compound & symmetry & theory & ω$_{p}$ [eV] & root-mean-square Fermi velocity [×10⁵ m/s] & ρ$_{0}$ × λ [×10⁻¹⁶ Ω m²] & ω$_{p}$,min [eV] & ħω_p (max) [eV] & ρ × λ (best axis) [×10⁻¹⁶ Ω m²] \\
\hline
CrNi12In3 & P4/mmm & r2SCAN & 2.71 & 2.07 & 19.1 & 2.20 & 2.93 & 16.3 \\
Zr2TiNiPd3As4 & Pm & r2SCAN & 1.01 & 1.92 & 101 & 0.78 & 1.17 & 70.8 \\
hexagonal Y$_{3}$CuAl$_{5}$ & P$\bar{6}$2m, no. 189 & r2SCAN & 3.27 & 4.05 & 20.5 & 2.90 & 3.44 & 18.8 \\
orthorhombic zirconium digermanide & Cmcm, no. 63 & r2SCAN & 3.48 & 5.70 & 25.6 & 2.17 & 4.01 & 19.2 \\
tetragonal NbRuPtZn & I$\bar{4}$m2, no. 119 & r2SCAN & 5.06 & 6.54 & 12.9 & 3.07 & 7.61 & 5.75 \\
NaTl2CuF8 & P-1 & r²SCAN+U & 1.66 & 3.63 & 69.4 & 0.69 & 2.18 & 40.9 \\
CsUTiSe5 & Pmma & r²SCAN+rVV10 & 2.61 & 4.54 & 49.9 & 0.24 & 4.40 & 21.2 \\
monoclinic Pd$_{5}$Bi$_{4}$ & C2/m, no. 12 & r2SCAN & 4.47 & 5.90 & 15.3 & 3.80 & 4.97 & 12.5 \\
Mg5Pt6Ag & Immm & r2SCAN & 6.45 & 9.83 & 12.1 & 6.26 & 6.81 & 11.1 \\
Y2Nb4Ga3C3 & C2/c & r2SCAN & 2.10 & 2.51 & 31.4 & 1.87 & 2.42 & 24.6 \\
HfAu2Zn3 & P6/mmm & r2SCAN & 4.73 & 6.71 & 16.4 & 3.86 & 6.11 & 11.7 \\
monoclinic NiPt & P2, no. 3 & r2SCAN & 4.42 & 3.42 & 10.5 & 3.98 & 4.82 & 9.90 \\
tetragonal zirconium silicon telluride & P4/nmm, no. 129 & r²SCAN+rVV10 & 3.42 & 7.03 & 31.2 & 1.37 & 4.07 & 22.6 \\
Ca2Rh2Sn & P4/mbm & r2SCAN & 3.15 & 3.29 & 18.9 & 3.00 & 3.41 & 18.8 \\
orthorhombic CoRuIr & Imm2, no. 44 & r2SCAN & 6.86 & 4.77 & 5.35 & 6.52 & 7.33 & 4.63 \\
tetragonal Mg$_{2}$Ir$_{3}$PtSn$_{4}$ & P$\bar{4}$m2, no. 115 & r2SCAN & 3.73 & 5.07 & 19.5 & 3.14 & 4.00 & 16.5 \\